First-principles data

ZnInGaO4 in R3m, V on Zn's site, ordered model, charge +3, no free-carrier scattering, 1e20 defects/cm³ | HSE06 (partly with r²SCAN force constants) + T-matrix and Boltzmann transport (remark: the same calculation in r2SCAN missed its lab check on dopants that give free carriers; the defect's scattering is probably a little low; the real, disordered material conducts heat much less well) | avg. phonon-defect scattering rate (ΔIFC only, f = 0.5 THz): 0.070 ns⁻¹ | avg. phonon-defect scattering rate (ΔIFC only, f = 1 THz): 1.6 ns⁻¹
H-terminated Ge(111) (one H per surface Ge atom), etch step (*Ge)GeH2F → *GeH + GeHF(g) (GeHF leaving), 1.25 nm² surface cell | HSE06-D3(BJ)//r²SCAN+rVV10 (remark: its k-points omit Γ, so the gap may be too wide) | slab LUMO energy vs. vacuum after reaction, with any gas-phase product removed: -3.06 eV